DFT results

Q: What does HSE06 on r²SCAN geometries give for an In atom (neighbours O at 2.01, 2.11, 2.16, 2.17 and 2.22 Å; nearest metal Ga at 2.93 Å; 5.87 Å from the defect) at an O vacancy holding one H (charge 0; as H on metal; the missing O was bonded to 1 In, 1 Ga and 1 Zn; nearest metals Ga at 1.7 Å, Zn at 2.2 Å, In at 2.3 Å, Ga at 2.8 Å and Ga at 3.3 Å) in InGaZnO₄ in a low-density amorphous state at 5.53 g/cm³ (remark: not checked against measurements; a learned potential made the glass; it may ionize in a larger cell; this method's Ga and In couplings were 30 to 70% too small in two measured radicals; the isotropic part lacks core polarization; this form is never the stable one in HSE06)?
A: The isotropic hyperfine parameter a for In-115 is 181 MHz, the ¹¹⁵In hyperfine interaction along the principal axis of weakest coupling is 178 MHz, the A_mid(¹¹⁵In) (hyperfine principal value of intermediate magnitude) is 178 MHz and the largest-magnitude principal value of the ¹¹⁵In hyperfine tensor is 186 MHz.